{"formula": "the aqueous reaction CH3C(O)OOH + Si(OH)3(SiH2CH3) → CH3COOH + Si(OH)3(OSiH2CH3)", "case": "undissociated molecules at 1 mol/L in pure water, no explicit solvent", "xc": "DLPNO-CCSD(T)/CBS//B3LYP-D4 plus ωB97M-V/SMD solvation", "remark": "checked against only a few measurements", "Gibbs energy of reaction at 25 °C [kJ/mol]": -570.5}
{"formula": "MeSH adsorbed on Si(111), with one H on each top Si atom", "case": "coverage 0.87 per nm², intact", "xc": "RPBE-D3//r²SCAN+rVV10", "remark": "not checked against measurements", "adsorption energy (negative if bound) [eV]": -0.21}